Simulation summary

HSE06 predicts that the aluminum–sulfur complex (Al$_{Hf}$–S$_{O}$) in m-HfO$_{2}$ (charge 0, spin 1/2, on the O site with 3 Hf at a mean 2.08 Å, about C1 symmetry, nucleus: Hf with 6 O at 2.04 to 2.24 Å and 1 S at 2.71 Å, 2.71 Å from the atom with the most spin) (remark: this charge is never the stable one) has a Voronoi atomic spin population ρ of 0.060 electrons, a site-projected net spin of s character (PAW sphere) of 0.001 electrons, a PAW-sphere p spin population of the atom of 0.004 electrons and a d contribution to the site's PAW-sphere spin magnetisation of 0.030 electrons.